DFT results

CsPa3O2N4 (C2/m, monoclinic) / hybrid DFT (HSE06) / calculated electronic band gap 2.73 eV
Bi8Ge3O18 (Cc, monoclinic) / DFT (r2SCAN) / volumetric mass density 8.31 g/cm³ / energy above the convex hull of competing phases 28 meV/atom / cohesive energy 4.27 eV/atom